First-principles data

gaseous GeF4(OMe2), name: (dimethyl ether)tetrafluorogermanium; B2GP-PLYP-D3(BJ)//ωB97X-D3(BJ) (remark: not checked against measurements); vertical IE: 11.86 eV; adiabatic IE to a weakly bound cationic complex of fragments: 10.11 eV; EA_ad (anion is a loosely bound fragment complex): 1.16 eV; vertical photodetachment energy of the anion (loosely associated fragments): 3.90 eV
gaseous TeOCl, name: chlorooxotellurium; PBE0-D3(BJ)//ωB97X-D3(BJ) (remark: not checked against measurements); vertical IE: 9.30 eV; adiabatic ionization potential: 9.24 eV; EA_vert: 1.89 eV
gaseous AsHI, name: hydridoiodoarsenic; CCSD(T)//ωB97X-D3(BJ) (remark: not checked against measurements); vertical IE: 8.40 eV; adiabatic ionization potential: 8.42 eV; adiabatic electron affinity EA_ad: 1.74 eV
gaseous CF3CH=CHF, name: (E)-1,3,3,3-tetrafluoropropene; CCSD(T)//ωB97X-D3(BJ); vertical IE: 11.40 eV; adiabatic ionization potential: 10.91 eV
gaseous HfF2(NMe2)2, name: bis(dimethylamido)difluorohafnium; ωB97M-V//ωB97X-D3(BJ) (remark: not checked against measurements); vertical IE: 8.40 eV; adiabatic ionization potential: 7.76 eV
gaseous Ge(O)H2, name: dihydridooxogermanium; ωB97M-V//ωB97X-D3(BJ); vertical IE: 10.02 eV
gaseous TiCl4(PH3), name: tetrachloro(phosphine)titanium; PBE0-D3(BJ)//ωB97X-D3(BJ) (remark: not checked against measurements); vertical IE: 9.87 eV; EA_vert: 2.25 eV; adiabatic electron affinity EA_ad: 2.74 eV; vertical detachment energy of the anion: 3.10 eV
gaseous B(vinyl)2, name: divinylboron; r²SCAN-D4//ωB97X-D3(BJ) (remark: not checked against measurements); vertical IE: 6.60 eV; adiabatic ionization potential: 6.59 eV; EA_vert: 0.17 eV; adiabatic electron affinity EA_ad: 0.60 eV; vertical detachment energy of the anion: 0.89 eV
gaseous RuFCl3, name: trichlorofluororuthenium; ωB97M-V//ωB97X-D3(BJ) (remark: not checked against measurements; a ground state's spin is unsure); vertical IE: 10.19 eV; adiabatic ionization potential: 10.09 eV; EA_vert: 3.00 eV; adiabatic electron affinity EA_ad: 4.41 eV
gaseous ZrCl2(OMe), name: dichloro(methoxo)zirconium; r²SCAN-D4//ωB97X-D3(BJ) (remark: not checked against measurements); vertical IE: 7.32 eV; adiabatic ionization potential: 7.08 eV; EA_vert: 0.66 eV; adiabatic electron affinity EA_ad: 0.79 eV; vertical detachment energy of the anion: 0.83 eV
gaseous SiMe4, name: tetramethylsilane; ωB97M-V//ωB97X-D3(BJ) (remark: not checked against measurements); vertical IE: 10.40 eV; adiabatic ionization potential: 9.32 eV
gaseous B(OiPr), name: isopropoxoboron; ωB97M-V//ωB97X-D3(BJ) (remark: not checked against measurements); vertical IE: 9.02 eV; adiabatic ionization potential: 8.64 eV
gaseous SiCl(SH), name: chloro(sulfanyl)silicon; PBE0-D3(BJ)//ωB97X-D3(BJ) (remark: not checked against measurements); vertical IE: 9.32 eV; adiabatic ionization potential: 8.94 eV; EA_vert: 0.75 eV; adiabatic electron affinity EA_ad: 1.07 eV; vertical detachment energy of the anion: 1.62 eV
gaseous NbMe2, name: dimethylniobium; r²SCAN-D4//ωB97X-D3(BJ) (remark: not checked against measurements); vertical IE: 6.87 eV; adiabatic ionization potential: 6.62 eV; EA_vert: 0.34 eV
gaseous LaOF, name: fluorooxolanthanum; CCSD(T)//ωB97X-D3(BJ) (remark: not checked against measurements); vertical IE: 9.03 eV; adiabatic ionization potential: 8.72 eV; EA_vert: 0.83 eV
gaseous Ti(MeCp)F3, name: trifluoro(methylcyclopentadienyl)titanium; r²SCAN-D4//ωB97X-D3(BJ) (remark: not checked against measurements); vertical IE: 9.34 eV; adiabatic ionization potential: 8.81 eV; EA_vert: 0.27 eV; adiabatic electron affinity EA_ad: 0.81 eV; vertical detachment energy of the anion: 1.32 eV
gaseous GaH2, name: gallium dihydride; ωB97M-V//ωB97X-D3(BJ) (remark: not checked against measurements); vertical IE: 7.94 eV; adiabatic ionization potential: 6.96 eV; EA_vert: 0.73 eV; adiabatic electron affinity EA_ad: 1.18 eV; vertical detachment energy of the anion: 1.53 eV
gaseous RuCpMe(CO), name: carbonyl(cyclopentadienyl)(methyl)ruthenium; ωB97M-V//ωB97X-D3(BJ) (remark: not checked against measurements); vertical IE: 7.63 eV; adiabatic ionization potential: 7.19 eV; EA_vert: 0.79 eV; adiabatic electron affinity EA_ad: 1.31 eV; vertical detachment energy of the anion: 1.69 eV
gaseous Al(vinyl)3, name: trivinylaluminium; PBE0-D3(BJ)//ωB97X-D3(BJ) (remark: not checked against measurements); vertical IE: 9.43 eV; adiabatic ionization potential: 8.67 eV; adiabatic electron affinity EA_ad: 0.38 eV; vertical detachment energy of the anion: 0.97 eV
gaseous Rh(NH3), name: amminerhodium; CCSD(T)//ωB97X-D3(BJ) (remark: not checked against measurements; spin-contaminated); vertical IE: 6.03 eV; adiabatic ionization potential: 6.05 eV
gaseous TiHCl2, name: dichlorohydridotitanium; B2GP-PLYP-D3(BJ)//ωB97X-D3(BJ) (remark: not checked against measurements); vertical IE: 9.03 eV; EA_vert: 1.44 eV; adiabatic electron affinity EA_ad: 1.74 eV; vertical detachment energy of the anion: 2.12 eV
gaseous Ga(OSiH3), name: (siloxo)gallium; PBE0-D3(BJ)//ωB97X-D3(BJ) (remark: not checked against measurements); vertical IE: 9.95 eV; adiabatic ionization potential: 9.52 eV
gaseous Al(OEt)2, name: diethoxoaluminium; ωB97M-V//ωB97X-D3(BJ) (remark: not checked against measurements); vertical IE: 7.82 eV; adiabatic ionization potential with rearrangement of the cation: 6.50 eV; EA_vert: 1.15 eV; adiabatic electron affinity EA_ad: 1.64 eV; vertical detachment energy of the anion: 2.01 eV
gaseous CrF, name: chromium monofluoride; CCSD(T)//ωB97X-D3(BJ) (remark: not checked against measurements); vertical IE: 8.08 eV; adiabatic ionization potential: 8.00 eV; EA_vert: 0.96 eV; adiabatic electron affinity EA_ad: 0.97 eV; vertical detachment energy of the anion: 1.01 eV
gaseous SiCl3, name: silicon trichloride; CCSD(T)//ωB97X-D3(BJ) (remark: not checked against measurements); vertical IE: 9.12 eV; EA_vert: 1.91 eV; vertical detachment energy of the anion: 3.78 eV
gaseous IrO2F2, name: difluorodioxoiridium; CCSD(T)//ωB97X-D3(BJ) (remark: not checked against measurements; a large triples correction); vertical IE: 10.58 eV
gaseous Hf(CH2SiMe3)Cl3, name: trichloro(trimethylsilylmethyl)hafnium; ωB97M-V//ωB97X-D3(BJ) (remark: not checked against measurements); vertical IE: 9.80 eV; adiabatic ionization potential with rearrangement of the cation: 9.00 eV; EA_vert: 0.24 eV; adiabatic electron affinity EA_ad: 0.84 eV; vertical detachment energy of the anion: 1.93 eV
gaseous Ga(NEt2), name: (diethylamido)gallium; CCSD(T)//ωB97X-D3(BJ); vertical IE: 7.86 eV
gaseous YMe2, name: dimethylyttrium; PBE0-D3(BJ)//ωB97X-D3(BJ) (remark: not checked against measurements); vertical IE: 5.81 eV; adiabatic ionization potential: 5.73 eV; EA_vert: 0.76 eV; adiabatic electron affinity EA_ad: 0.81 eV; vertical detachment energy of the anion: 0.80 eV
gaseous AlFCl2, name: dichlorofluoroaluminium; ωB97M-V//ωB97X-D3(BJ); vertical IE: 12.26 eV; adiabatic ionization potential: 11.65 eV
gaseous SbO2, name: antimony dioxide; PBE0-D3(BJ)//ωB97X-D3(BJ) (remark: not checked against measurements); vertical IE: 10.23 eV; EA_vert: 3.12 eV; adiabatic electron affinity EA_ad: 3.36 eV; vertical detachment energy of the anion: 3.37 eV
gaseous ZnCl(NH2), name: amidochlorozinc; ωB97M-V//ωB97X-D3(BJ) (remark: not checked against measurements); vertical IE: 9.81 eV; adiabatic ionization potential: 9.40 eV; adiabatic electron affinity EA_ad: 0.40 eV; vertical detachment energy of the anion: 1.60 eV